DFT results

[r2SCAN meta-GGA] stishovite (SiO2) in P42/mnm (remark: doubtful: it includes the strain energy of another functional's geometry): total-energy difference E − E_P41212 = 126.0 meV per atom
[DFT (PBE)] SnF2 in No. 225 (remark: doubtful): total-energy difference E − E_P41212 = 68.06 meV per atom